DFT results

We ran one-shot HSE06 on r2SCAN+rVV10 orbitals and geometries on a free-standing (100) film of 6 cation layers cut from non-polar orthorhombic (Pbcn) ZrO2 (indexed on a 5.0 × 5.6 × 5.2 Å cell, with 1 × (O replaced by NH) on each face per 29 Å² cell) (remark: not checked against measurements; the Pbcn crystal isn't quite a minimum; it may have no barrier to the lower form; sensitive to the arrangement of H; only metastable; the k-mesh can miss a band edge) and found that its average ionization potential of the two surfaces is 6.53 eV, its EA (average of both surfaces) is 1.92 eV and its computed band-gap energy (counting any surface states) is 4.6 eV. We ran r2SCAN+rVV10 on a free-standing (111) film of 5 cation layers cut from non-polar orthorhombic (Pbcn) Hf0.5Zr0.5O2 (indexed on a 4.9 × 5.7 × 5.2 Å cell, Hf and Zr in alternate planes, at -1.5% biaxial strain, bare) (remark: the same calculation in HSE06 missed its lab check; it may have no barrier to the lower form; only metastable; the k-mesh can miss a band edge) and found that its E_vac − E_VBM(bulk) at the positive polar surface is 7.64 eV and its E_vac − E_VBM(bulk) at the negative polar surface is 7.53 eV. We ran one-shot HSE06 on r2SCAN+rVV10 orbitals and geometries on c-CeO2(111) (fluorite, Fm-3m, free-standing slab, 6 cation layers) (1×2 cell, bare, 2 Y and 1 V_O per 102 Å² cell with Y substituted for Ce, dopants in the middle layers) (remark: not checked against measurements; the k-mesh can miss a band edge) and found that its ionisation energy I measured to the upper of the slab's two vacuum levels is 7.17 eV and its lower of the two faces' vacuum levels minus the valence band edge energy is 7.05 eV. When an unsupported 6-cation-layer slab model of the rutile (P42/mnm) TiO2 (110) surface (2×1 in-plane supercell, bare slab, 2 Nd replacing Ti plus 1 O vacancy in a 38 Å² cell, dopants in the topmost cation layer) is calculated with one-shot HSE06 on r2SCAN+rVV10 orbitals and geometries (remark: not checked against measurements; the k-mesh can miss a band edge; 4f levels left out), the ionisation energy at the face closer to the dopants is 8.35 eV and the ionization energy at the surface far from the dopants is 8.26 eV. When an unsupported 4-cation-layer slab model of the rutile (P42/mnm) SnO2 (110) surface (2 by 1 cell, each surface having taken up 2 HF for every 43 Å²) is calculated with r2SCAN+rVV10 (remark: the same calculation in HSE06 missed its lab check; sensitive to the arrangement of H; the k-mesh can miss a band edge), the bulk-referenced ionization potential (average of the two surfaces) is 8.52 eV. When a substrate-free ZrO2 film with a thickness of 6 cation layers, cut parallel to the (100) plane of the polar Pca21 crystal (polar axis c, 1×2 cell, bare, doped with 1 Al for Zr and 1 F for O per 51 Å² cell, dopants in the middle layers) is calculated with one-shot HSE06 on r2SCAN+rVV10 orbitals and geometries (remark: not checked against measurements; the doped film is only metastable; the k-mesh can miss a band edge), the ionisation energy I measured to the upper of the slab's two vacuum levels is 8.35 eV, the lower of the two faces' vacuum levels minus the valence band edge energy is 8.30 eV, the electron affinity (E_vac − EC), higher-E_vac face is 3.12 eV, the electron affinity (E_vac − EC), lower-E_vac surface is 3.07 eV and the computed band-gap energy (counting any surface states) is 5.2 eV. We ran one-shot HSE06 on r2SCAN+rVV10 orbitals and geometries on a free-standing (001) slab of antipolar orthorhombic (Pbca) HfO2 with 6 cation layers (10.0 × 5.2 × 5.0 Å indexing cell, bare, 1 Hf replaced by La and 1 H in interstitial sites per 52 Å² cell, dopants in the top cation layer) (remark: not checked against measurements; the k-mesh can miss a band edge) and found that its ionisation energy at the face closer to the dopants is 6.45 eV, its ionization energy at the surface far from the dopants is 7.84 eV, its dopant-side electron affinity is 1.27 eV, its E_vac − E_CBM at the far surface is 2.67 eV and its computed band-gap energy (counting any surface states) is 5.2 eV.